crystal & symmetry & case & method & result \\
\hline
Bi$_{2}$TiScO$_{6}$ & Amm2, #38 & on the lattice of Bi2TiAlO6 & AM05 & density of states within about 0.2 eV of the Fermi level 0.281 states/eV per atom \\
ZrWGeSi$_{3}$ & Amm2, #38 & - & PBEsol & volume 15.1 Å³ per atom \\